Computed values

When HfZrTiPtS8 (space group P2/m) is calculated with r2SCAN+D3(BJ), the cell volume per atom is 20.8 Å3/atom.

We ran HSE06 on a (11-20)-oriented surface of ordered Ba0.5Ca0.5AgZn (space group P-3m1) (7.0 Å film) and found that its work function Φ is 3.01 eV.

We ran OFR2 on CsK2HSe2O8 (space group Cm) and found that its ΔEf is -1.27 eV per atom.

When Hf2Ni2BiSb (space group C2/m) is calculated with r2SCAN+D3(BJ), the average distance from Bi to the nearest atom is 2.724 Å and the average distance from Sb to the nearest atom is 2.577 Å.

We ran vdW-DF2 on Fe14CoNi (space group I4/mmm) and found that its net spin moment is 2.30 μB/atom.

When IrCoCuAl (space group F-43m) is calculated with HSE03, the D(E) averaged from about 0.2 eV below to about 0.2 eV above EF is 0.314 states/eV per atom, the spin polarisation near the Fermi level is -22.71 % and the largest single-site spin moment (m_max) is 1.813 μB.

We ran HSE03 on a (100)-oriented surface of In4GaNAs4 (space group I-4) (4.5 Å film) and found that its theoretical lowest direct band-gap energy E_dir is 0.953 eV.

We ran TASK on BaIr2Sn2 (space group P4/nmm) and found that its theoretical band-gap energy is 0.00 eV.

We ran LDA on a (11-20) film of NaTiS2 (about 10 Å thick, with Ag for the outermost Na) and found that its D(E) averaged from about 0.2 eV below to about 0.2 eV above EF is 0.546 states/eV per atom.

When YScSe2O6F2 (space group Pm) is calculated with r²SCAN, the ΔH_mix relative to YSeO3F (P21/m) and ScSeO3F (P21/m) is 21.82 meV/atom.

When ordered TiAuAl0.5Ga1.5 (space group Fmmm) is calculated with r²SCAN, the cell volume per atom is 15.8 Å3/atom.

We ran r²SCAN on the neutral point defect C_{i} in Ta4Nb3VC8 (space group P2/m) (32-atom cell) and found that its largest displacement of a host atom is 0.553 Å.

When a (10-10)-oriented surface of Mo2CoNi2Si4 (space group P-3m1) (13.0 Å film) is calculated with HSE06 (remark: doubtful: it includes the strain energy of another functional's geometry), the surface energy per unit area is 1.85 J m-2.

When Be substituting for B (site 2 of 4) in B3P2As (space group Pmm2) (1 in 12) is calculated with LDA, the theoretical maximum gap around the Fermi energy is 0.796 eV and the theoretical HOMO-LUMO gap is 0.000 eV.

When a two-dimensional (2D) nanosheet of CaTlSCl (space group R3m) (3 layers) is calculated with rev-vdW-DF2, the theoretical band-gap energy is 0.00 eV.

We ran SevenNet-0 (machine-learned potential) on Ti3AlO (space group Cmcm) and found that its Debye temperature from elastic constants is 411.3 K.

When ZrIn2Al (space group I4/mmm) is calculated with r2SCAN+D3(BJ), the D(E) averaged from about 0.2 eV below to about 0.2 eV above EF is 0.314 states/eV per atom and the Fermi velocity averaged over the Fermi surface is 6.884 10⁵ m/s.

We ran r²SCAN on a neutral Cu-on-Ni antisite in TiNi2Cu (space group P4/mmm) (32-atom cell) and found that its D(E) averaged from about 0.4 eV below to about 0.4 eV above EF is 0.511 states/eV per atom.

We ran PBEsol on the neutral point defect V_{Al} (next to 8 Al and 5 Cu) in AgCu2Al5 (space group Cm) (24-atom cell, from the pure elements) and found that its E_f is 1.34 eV.

We ran PBEsol on the neutral point defect V_{C} in Nb4GeC2Sb (space group P-6m2) (32-atom cell, from the pure elements) and found that its E_f is 2.11 eV.

When a two-dimensional (2D) nanosheet of tungsten difluoride dioxide (WO2F2) (space group Cc) (1 layer) is calculated with rSCAN, the theoretical lowest direct band-gap energy E_dir is 3.413 eV.

We ran SOGGA on a neutral Sr vacancy in SrCaNI (space group R3m) (28-atom cell) and found that its total spin magnetic moment of the cell is 2 μB and its largest single-site spin moment (m_max) is 0.364 μB.

When a (11-20)-oriented surface of ordered In0.75Ga0.25Te (space group R-3m) (10.7 Å film) is calculated with HSE06, the D(E) averaged from about 0.2 eV below to about 0.2 eV above EF is 0.114 states/eV per atom.

When ordered In0.25Ga0.75Te0.25Se0.75 (space group Cm) is calculated with r2SCAN+D3(BJ), the cell volume per atom is 27.5 Å3/atom.

We ran r²SCAN on SrNi4O8 (space group R-3m) and found that its D(E) averaged from about 0.4 eV below to about 0.4 eV above EF is 0.354 states/eV per atom, its spin polarisation near the Fermi level is 12.96 % and its largest single-site spin moment (m_max) is 1.671 μB.

We ran r²SCAN on MgPd2Cu (space group P4/mmm) and found that its unit-cell parameter a is 4.192 Å and its unit cell dimension c is 3.238 Å.

We ran N12 on Ga2MnWO8 (space group Cmmm) and found that its largest single-site spin moment (m_max) is 2.587 μB.

When hexagonal barium bromide is calculated with evGW0@r2SCAN, the theoretical lowest direct band-gap energy E_dir is 6.069 eV.

When Zr3AlCN (space group P-3m1) is calculated with N12, the D(E) averaged from about 0.4 eV below to about 0.4 eV above EF is 0.381 states/eV per atom.

We ran r2SCAN+rVV10 on NbCo3Al2 (space group P4/mmm) and found that its cell volume per atom is 12.0 Å3/atom.

We ran LDA+SOC on a (11-20)-oriented surface of BeHgS2 (space group R3m) (5.6 Å film) and found that its ionization potential is 6.14 eV.

We ran r²SCAN on a thin film exposing the (110) face of Pb3S2I2 (about 12 Å thick (on the ordered crystal's own axes)) and found that its conduction band minimum below the vacuum level is 3.54 eV.